Calculated properties

When a random distribution of Pt on the Si sublattice of orthorhombic platinum monosilicide (space group Pnma) (12.0 per 100 lattice sites, or 24% of the Si sites) is calculated with LDA on PBEsol geometries (remark: the perfect host distorts too; the lattice partly rebuilt itself on relaxing; a cell changed shape, which a film might not allow), the density of states at the Fermi level is 0.38 states/(eV atom).
When a free-standing 1.04 nm thick (100) film of RuAl (space group Pm-3m) (7 atomic layers, both faces Al-terminated, with 5.6 Cl atoms/nm² adsorbed in an ordered layer on the top face) is calculated with PBEsol on rescaled r2SCAN geometries, the density of states at the Fermi level (per atom of the conductor) is 0.662 states/(eV atom).
When a free-standing 1.49 nm thick (001) film of TiSi2 (space group Fddd) (with a the shortest axis and c the longest, 7 atomic layers) is calculated with r2SCAN meta-GGA, the density of states at the Fermi level is 0.376 states/(eV atom).
We ran r2SCAN meta-GGA on a free-standing 0.73 nm thick (110) film of Au (space group Fm-3m) (5 atomic layers) and found that its density of states at the Fermi level is 0.275 states/(eV atom).